* tetragonal SrSc2S4 (I422): DFT (PBEsol) (remark: doubtful: the cell is unstable against strain in DFT) stiffness matrix element C11 57.06 GPa, stiffness matrix element C12 8.58 GPa, stiffness matrix element C13 13.62 GPa, stiffness matrix element C33 124.7 GPa, stiffness matrix element C44 -6.96 GPa
* cubic Au2In (Fd-3m): MACE-MPA-0 (machine-learned potential) stiffness matrix element C11 72.74 GPa, stiffness matrix element C12 77.34 GPa, stiffness matrix element C44 21.92 GPa
* tetragonal In4SnSb (P4/mmm): PET-OMat-S (machine-learned potential) stiffness matrix element C11 36.65 GPa, stiffness matrix element C12 40.84 GPa, stiffness matrix element C13 29.68 GPa, stiffness matrix element C33 34.11 GPa, stiffness matrix element C44 3.10 GPa
* cubic Ti3Rh (Pm-3n): DFT (PBEsol) (remark: doubtful: the cell is unstable against strain in DFT) stiffness matrix element C11 183.2 GPa, stiffness matrix element C12 151.8 GPa, stiffness matrix element C44 -16.39 GPa
* cubic Co2NiGa (F-43m): DFT (PBEsol) (remark: doubtful: the cell is unstable against strain in DFT) stiffness matrix element C11 162.2 GPa, stiffness matrix element C12 226.4 GPa, stiffness matrix element C44 123.7 GPa
* tetragonal ZrTaGa (P4/nmm): SevenNet-l3i5 (machine-learned potential) stiffness matrix element C11 125.1 GPa, stiffness matrix element C12 128.2 GPa, stiffness matrix element C13 92.71 GPa, stiffness matrix element C33 255.0 GPa, stiffness matrix element C44 45.75 GPa
* cubic Sr2LaFeO6 (Fm-3m): BLYP (remark: not the ground state) stiffness matrix element C11 219.1 GPa, stiffness matrix element C12 72.91 GPa, stiffness matrix element C44 -48.54 GPa, max. atomic spin moment m_s 2.451 μ_B
* rhombohedral SrMgBr2 (R-3m): MACE-MPA-0 (machine-learned potential) stiffness matrix element C11 9.59 GPa, stiffness matrix element C12 2.46 GPa, stiffness matrix element C13 0.34 GPa, stiffness matrix element C33 7.08 GPa, stiffness matrix element C44 0.25 GPa
* HfPdNiAl (F-43m): SevenNet-l3i5 (machine-learned potential) stiffness matrix element C11 148.2 GPa, stiffness matrix element C12 144.2 GPa, stiffness matrix element C44 -49.12 GPa
* rhombohedral CsNbCl6 (caesium hexachloroniobate(V)) (R-3m): DFT (PBEsol) stiffness matrix element C11 17.19 GPa, stiffness matrix element C12 6.98 GPa, stiffness matrix element C13 2.40 GPa, stiffness matrix element C33 20.45 GPa, stiffness matrix element C44 -0.95 GPa
* SrAg2Te2 (P-3m1): PET-OMat-S (machine-learned potential) (remark: doubtful: the cell is unstable against strain in DFT) stiffness matrix element C11 64.60 GPa, stiffness matrix element C12 33.67 GPa, stiffness matrix element C13 28.22 GPa, stiffness matrix element C33 62.38 GPa, stiffness matrix element C44 -9.68 GPa
* hexagonal AgTaCu2 (P-6m2): EAM (force field) stiffness matrix element C11 84.49 GPa, stiffness matrix element C12 160.1 GPa, stiffness matrix element C13 40.60 GPa, stiffness matrix element C33 152.8 GPa, stiffness matrix element C44 24.98 GPa
* tetragonal K2SrSiO4 (I-42m): MACE-MPA-0 (machine-learned potential) (remark: doubtful: the cell is unstable against strain in DFT) stiffness matrix element C11 90.02 GPa, stiffness matrix element C12 1.58 GPa, stiffness matrix element C13 19.38 GPa, stiffness matrix element C33 145.0 GPa, stiffness matrix element C44 8.59 GPa
* tetragonal ZrTaFe2 (P4/mmm): SevenNet-0 (machine-learned potential) stiffness matrix element C11 234.1 GPa, stiffness matrix element C12 155.3 GPa, stiffness matrix element C13 137.7 GPa, stiffness matrix element C33 226.5 GPa, stiffness matrix element C44 -17.06 GPa
* tetragonal In4LaCd (P4/mmm): PET-OMAD-S (machine-learned potential) stiffness matrix element C11 49.34 GPa, stiffness matrix element C12 54.48 GPa, stiffness matrix element C13 34.76 GPa, stiffness matrix element C33 102.2 GPa, stiffness matrix element C44 20.28 GPa
* tetragonal Rb2MgSnSe4 (I-4): PET-OMAD-S (machine-learned potential) (remark: doubtful: the cell is unstable against strain in DFT) stiffness matrix element C11 49.88 GPa, stiffness matrix element C12 18.83 GPa, stiffness matrix element C13 13.76 GPa, stiffness matrix element C33 18.50 GPa, stiffness matrix element C44 7.64 GPa
* tetragonal CuGaSe2 (CGSe) (P4_2/m): PET-OMAD-S (machine-learned potential) stiffness matrix element C11 9.70 GPa, stiffness matrix element C12 3.92 GPa, stiffness matrix element C13 1.92 GPa, stiffness matrix element C33 43.85 GPa, stiffness matrix element C44 -4.61 GPa
* cubic InSnAs (F-43m): PBEsol+D3(BJ) (remark: doubtful: the cell is unstable against strain in DFT) stiffness matrix element C11 46.97 GPa, stiffness matrix element C12 54.86 GPa, stiffness matrix element C44 -24.00 GPa
* LaAuS2 (R-3m): PET-MAD-S 1.6 (machine-learned potential) stiffness matrix element C11 71.01 GPa, stiffness matrix element C12 30.79 GPa, stiffness matrix element C13 44.52 GPa, stiffness matrix element C33 132.5 GPa, stiffness matrix element C44 -6.72 GPa
* Rh3As2 (P-3m1): DFT (PBEsol) (remark: doubtful: the cell is unstable against strain in DFT) stiffness matrix element C11 193.2 GPa, stiffness matrix element C12 254.5 GPa, stiffness matrix element C13 151.4 GPa, stiffness matrix element C33 212.6 GPa, stiffness matrix element C44 -48.93 GPa
* Ta6CSb (R-3): MACE-MPA-0 (machine-learned potential) stiffness matrix element C11 232.2 GPa, stiffness matrix element C12 159.1 GPa, stiffness matrix element C13 152.1 GPa, stiffness matrix element C33 270.6 GPa, stiffness matrix element C44 15.42 GPa
* GdNiO3 (R-3c): PET-OMat-S (machine-learned potential) stiffness matrix element C11 143.3 GPa, stiffness matrix element C12 235.0 GPa, stiffness matrix element C13 95.14 GPa, stiffness matrix element C33 244.8 GPa, stiffness matrix element C44 71.90 GPa
* CaMgTl2Cl6 (R-3): MACE-MPA-0 (machine-learned potential) stiffness matrix element C11 31.10 GPa, stiffness matrix element C12 30.36 GPa, stiffness matrix element C13 18.02 GPa, stiffness matrix element C33 38.05 GPa, stiffness matrix element C44 -8.52 GPa
* trigonal PdAu2InSb (P3m1): MACE-MPA-0 (machine-learned potential) (remark: doubtful: it relaxed to a cell whose proportions differ from the given one's by over 8%) stiffness matrix element C11 90.25 GPa, stiffness matrix element C12 77.43 GPa, stiffness matrix element C13 74.23 GPa, stiffness matrix element C33 73.30 GPa, stiffness matrix element C44 22.65 GPa
* trigonal Na2SnSTe2 (P3m1): DFT (PBEsol) stiffness matrix element C11 38.87 GPa, stiffness matrix element C12 33.95 GPa, stiffness matrix element C13 20.23 GPa, stiffness matrix element C33 51.28 GPa, stiffness matrix element C44 17.81 GPa
* InAl2P2Bi (P3m1): PET-OMAD-S (machine-learned potential) stiffness matrix element C11 75.25 GPa, stiffness matrix element C12 45.30 GPa, stiffness matrix element C13 40.98 GPa, stiffness matrix element C33 74.85 GPa, stiffness matrix element C44 -35.77 GPa
* trigonal DyV2O6 (P-31m): CHGNet 0.3.0 (machine-learned potential) stiffness matrix element C11 151.2 GPa, stiffness matrix element C12 189.0 GPa, stiffness matrix element C13 101.5 GPa, stiffness matrix element C33 157.8 GPa, stiffness matrix element C44 33.57 GPa
* rhombohedral Zr3N2 (R3m): PET-MAD-S 1.6 (machine-learned potential) (remark: doubtful: the cell is unstable against strain in DFT) stiffness matrix element C11 256.4 GPa, stiffness matrix element C12 49.64 GPa, stiffness matrix element C13 66.28 GPa, stiffness matrix element C33 272.0 GPa, stiffness matrix element C44 -29.22 GPa
* tetragonal Zr2PdAl2 (P4/mbm): DFT (PBEsol) (remark: doubtful: the cell is unstable against strain in DFT) stiffness matrix element C11 14.10 GPa, stiffness matrix element C12 288.8 GPa, stiffness matrix element C13 89.95 GPa, stiffness matrix element C33 186.0 GPa, stiffness matrix element C44 97.45 GPa
* tetragonal Li2GaF5 (P4/mmm): hybrid DFT (HSE06) (remark: doubtful: the cell is unstable against strain in DFT) stiffness matrix element C11 63.54 GPa, stiffness matrix element C12 4.94 GPa, stiffness matrix element C13 4.57 GPa, stiffness matrix element C33 158.9 GPa, stiffness matrix element C44 -86.94 GPa
* scheelite LuNbO4 (I41/a): DFT (PBEsol) (remark: doubtful: the cell is unstable against strain in DFT) stiffness matrix element C11 281.3 GPa, stiffness matrix element C12 131.7 GPa, stiffness matrix element C13 72.37 GPa, stiffness matrix element C33 227.2 GPa, stiffness matrix element C44 33.03 GPa
* trigonal BaZnCu2P2 (P-3m1): DFT (PBEsol) (remark: doubtful: the cell is unstable against strain in DFT) stiffness matrix element C11 156.9 GPa, stiffness matrix element C12 74.18 GPa, stiffness matrix element C13 50.33 GPa, stiffness matrix element C33 143.1 GPa, stiffness matrix element C44 -48.64 GPa